{"compound": "gas-phase reaction CoBr3 → CoBr2 + Br", "method": "a collision-limit estimate on r²SCAN-D4//PBE0-D3(BJ)", "remark": "not checked against measurements", "log10(k∞,max/s⁻¹) at 200 °C": -6.1, "log10(k∞,max/s⁻¹) at 300 °C": -2.3, "log10(k∞,max/s⁻¹) at 400 °C": 0.4}
{"compound": "gas-phase reaction [Sn(OEt)2]2 → 2 Sn(OEt)2", "method": "a collision-limit estimate on PBE0-D3(BJ)", "remark": "not checked against measurements", "log10(k∞,max/s⁻¹) at 200 °C": 1.9, "log10(k∞,max/s⁻¹) at 300 °C": 5.0, "log10(k∞,max/s⁻¹) at 400 °C": 7.2}